formula	system	method	remark	activation barrier [eV]	reverse barrier (from the adsorbed products) [eV]	overall barrier (largest rise from any state to a later one, desorption included) [eV]
Ge(100)-(2×1):H with one H per dimer atom	etch step (*Ge)2GeCl2 → the surface without it + GeCl2(g) (GeCl2 leaving; once the site has reacted with 1 HCl), supercell cross-section 1.28 nm²	rev-vdW-DF2//r2SCAN+rVV10	r2SCAN+rVV10 missed its lab check on barriers; the saddle may be that of another motion	1.46	0.07	1.96